Q: What does r²SCAN give for Y<sub>4</sub>AsP<sub>2</sub> [Cmcm]?
A: The bulk modulus B<sub>0</sub> is 80 GPa.

Task: estimate the r2SCAN+rVV10 result for La3HfSe6 [Pnnm].
Answer: number of 5d electrons per lanthanum atom in filled states 1.9, number of 4f electrons per lanthanum atom in filled states 0.2, occupied La 4f band center relative to the Fermi level -3.06 eV, number of 5d electrons per hafnium atom in filled states 2.7, number of 4p electrons per selenium atom in filled states 4.5 and occupied Se 4p band center relative to the Fermi level -3.97 eV

Task: estimate the r2SCAN shifted to the HSE06 gap result for NpCaF<sub>6</sub> [Fm-3m].
Answer: direct absorption onset at α = 10 μm⁻¹ 7.95 eV, optical absorption coefficient for vertical transitions at a wavelength of 589 nm 0.00 per μm and maximum theoretical PV efficiency for a 0.5-micrometer-thick absorber (direct absorption only) 0.0 %

Q: What does r2SCAN+rVV10 give for tetragonal Cs3TaCl7 [P4/mbm, #127]?
A: The average atomic basin volume of cesium from Bader analysis is 38.7 Å3, the average atomic basin volume of tantalum from Bader analysis is 12.0 Å3 and the average atomic basin volume of chlorine from Bader analysis is 32.8 Å3.

Q: What does r2SCAN+rVV10 give for Sn3S2I2 [C2/m]?
A: The formation energy per atom is -0.47 eV/atom.

Task: estimate the r²SCAN result for Sn<sub>6</sub>Ru<sub>4</sub>Y [I-42m].
Answer: electronic DOS at the Fermi energy 0.63 per eV per atom

Q: What does r²SCAN give for TiCu<sub>2</sub>K<sub>2</sub>S<sub>4</sub> [P4<sub>2</sub>/mcm]?
A: The DOS effective mass m<sub>d</sub>* of the conduction band is 1.1 m_0, the effective DOS N<sub>c</sub> (T = 300 K) is 3e+19 per cm³, the spacing of the two lowest CBs is 0.03 eV, the m<sub>h</sub>* is 1.7 m_0, the valence-band density-of-states effective mass is 2.2 m_0 and the VB effective density of states at 300 K is 8e+19 per cm³.

Q: What does r²SCAN give for AuYOSe [P4/nmm]?
A: The DOS effective mass m<sub>d</sub>* of the conduction band is 0.23 m_0, the effective DOS N<sub>c</sub> (T = 300 K) is 2.7e+18 per cm³, the spacing of the two lowest CBs is 2.55 eV, the m<sub>h</sub>* is 0.71 m_0, the valence-band density-of-states effective mass is 2.5 m_0 and the VB effective density of states at 300 K is 9.7e+19 per cm³.

Q: What does r²SCAN give for IrZrY [Pnma]?
A: The reflectivity at 450 nm is 43 %, the reflectivity at 550 nm is 43 %, the reflectivity at 633 nm is 47 % and the reflectivity at 650 nm is 47 %.

Task: estimate the r²SCAN result for SnZn<sub>2</sub>Rh<sub>5</sub>Y<sub>2</sub> [P4/mbm].
Answer: electronic DOS at the Fermi energy 0.51 per eV per atom

Task: estimate the r²SCAN result for GaZn<sub>2</sub>CoBa [P4/mmm].
Answer: ε<sub>1</sub> at 633 nm 10 and ε″(633 nm) 21

Task: estimate the HSE result for PuO<sub>2</sub>H<sub>2</sub>Cl [P2<sub>1</sub>/m].
Answer: theoretical smallest valence-to-conduction band separation at the same k-point 3.29 eV

Task: estimate the r²SCAN result for AgOsP<sub>2</sub>O<sub>8</sub> [C2/m].
Answer: maximum spin moment within an atomic sphere 1.26 μB

Task: estimate the r²SCAN result for Sn<sub>2</sub>InPt<sub>2</sub>RuY<sub>3</sub> [Amm2].
Answer: reflectivity at 450 nm 49 %, reflectivity at 550 nm 49 %, reflectivity at 633 nm 45 % and reflectivity at 650 nm 44 %

Task: estimate the r²SCAN result for Ga<sub>5</sub>PdSc<sub>6</sub> [Cmmm].
Answer: number of 4p electrons per gallium atom in filled states 2.5 and occupied Ga 4p band center relative to the Fermi level -2.62 eV

Task: estimate the r2SCAN+U+rVV10 result for N<sub>3</sub>H<sub>12</sub>FeP<sub>2</sub>O<sub>6</sub>F<sub>4</sub> [P2<sub>1</sub>/m].
Answer: net magnetization 0.00 μ_B/atom

Q: What does r²SCAN give for In<sub>2</sub>Pd<sub>3</sub>Sc<sub>2</sub> [R-3m]?
A: The resistivity–mean free path product along the worst axis is 30.7 ×10⁻¹⁶ Ω m².

Q: What does r2SCAN+rVV10 give for Ba7SrPt3 [Cm]?
A: The electric field gradient V<sub>zz</sub> at Sr is 1.23 ×10²¹ V/m², the η<sub>Q</sub>(Sr) is 0.29, the magnitude of the Sr quadrupole coupling constant is 9.06 MHz and the highest nuclear quadrupole resonance frequency of strontium is 1.50 MHz.

Q: What does r²SCAN give for In<sub>2</sub>NiSr<sub>2</sub> [C2/m]?
A: The lightness in the CIE L*a*b* color space is 79, the a* (CIELAB colour) is 0.00, the CIE 1976 b* coordinate is 5 and the colour coordinate C* (CIELAB) is 5.

Q: What does r²SCAN give for Al2Np2O5 [P4/mmm]?
A: The hole effective mass m<sub>h</sub>* in the (001) plane is 0.78 m_0.

Q: What does r²SCAN give for Ti2Ni2GeSb [I-42d]?
A: The number of 4p electrons per germanium atom in filled states is 3.3, the occupied Ge 4p band center relative to the Fermi level is -3.86 eV, the number of 5s electrons per antimony atom in filled states is 1.5, the occupied Sb 5s band center relative to the Fermi level is -11.36 eV, the number of 5p electrons per antimony atom in filled states is 3.8 and the occupied Sb 5p band center relative to the Fermi level is -4.75 eV.

Q: What does r²SCAN give for ordered Ag<sub>2</sub>Se<sub>0.5</sub>S<sub>0.5</sub> [P4mm]?
A: The energy spacing of the two uppermost valence bands is 0.00 eV.

Task: estimate the r2SCAN+rVV10 result for Y8SbAs3Te4 [R-3m].
Answer: spectral width of the indefinite-permittivity range 0.10 eV and average interband ε₂ between 800 and 2500 nm 5.3

Q: What does r2SCAN+rVV10 give for frolovite (calcium metaborate tetrahydrate)?
A: The effective mass of holes at 4° to the a-axis is 1.9 m_0 and the hole eff. mass (14° from c) is 5.1 m_0.